Computed values

We ran HSE06 on a substitutional Pd impurity (PdC) in cubic C in No. 227 (charge -1, spin 3/2, about Td symmetry, nucleus: Pd with 12 C at 1.87 to 2.58 Å, part of the defect and with the most spin) (remark: transition-metal guests' couplings missed their lab check; the orbital term is left out, and may be large) and found that its ¹⁰⁵Pd axial hyperfine constant b (with A∥ = a + 2b) is 0.00 MHz.